Simulation summary

r²SCAN+D3(BJ)-ATM predicts that Ca2BrF3 in Pn-3m (remark: doubtful: the cell and its end members may not have kept one structure) has a ΔH_mix relative to CaF₂ (Fm3̄m) and CaBr₂ (Fm3̄m) of 394.0 meV atom⁻¹.
SevenNet-l3i5 (machine-learned potential) gives SnAu₂Zn in No. 6 (remark: doubtful: it relaxed to a cell whose proportions differ from the given one's by over 8%) a ΔHf of -0.13 eV/atom.